Simulation summary

With rev-vdW-DF2, we obtain for a nanosheet of tungsten molybdenum telluride WMoTe₄ in No. 31 (number of layers: 1) a work function of 4.66 eV.